Calculated properties

ordered Rb0.5Na0.5NiCl4 in R-3 | r2SCAN+U+rVV10 | principal component of the electric field gradient at the rubidium site: -1.13 ×10²¹ V/m² | EFG asymmetry (Rb): 0.01 | absolute value of the nuclear quadrupole coupling constant of rubidium: 3.65 MHz | frequency of the uppermost Rb NQR line: 1.82 MHz | principal component of the electric field gradient at the sodium site: -0.084 ×10²¹ V/m² | EFG asymmetry (Na): 0.03
rubidium sodium uranium selenide Rb2NaUSe4 in P2/m | r2SCAN+rVV10 | effective hole mass along a direction tilted 6° from the normal to the a–b plane: 1.4 m0 | hole effective mass along the b axis: 1.9 m0 | hole effective mass at 6° from the a axis: 5.5 m0
TiTa4 in R-3m | r²SCAN | DOS at the Fermi level (SOC included): 1.48 per eV per atom | E$_{coh}$ (SOC): 6.90 eV/atom
Fe2As3S in Pm | r²SCAN | fractional change in magnetic moment per fractional change in volume: 4.77 | bulk modulus (K): 110 GPa
C$_{8}$H$_{6}$MoO$_{3}$ in P2$_{1}$/c | r2SCAN+rVV10 | mean net atomic charge of Mo from Bader analysis: 1.42 e | mean net atomic charge of H from Bader analysis: 0.07 e | mean net atomic charge of C from Bader analysis: 0.23 e | mean net atomic charge of O from Bader analysis: -1.21 e
W$_{2}$VTa$_{3}$ in P4/mmm | r²SCAN | atomic volume: 17 Å^3/atom
Ag2NiO3 in P-3m1 | r²SCAN | site-averaged Ag spin moment (incl. induced contributions): 0.59 Bohr magnetons | site-averaged Ni spin moment (incl. induced contributions): 1.18 Bohr magnetons
Zn$_{4}$CaSr in Imm2 | r²SCAN | ⟨V$_{Bader}$⟩(Sr): 19.7 Å3 | ⟨V$_{Bader}$⟩(Ca): 15.3 Å3 | ⟨V$_{Bader}$⟩(Zn): 24.3 Å3